Co1 Ni2 Ti1 (P4/mmm, tetragonal) (+2% equibiaxial strain in (001)) was studied in EAM (force field), where its mean atomic volume equals 13 A^3/atom.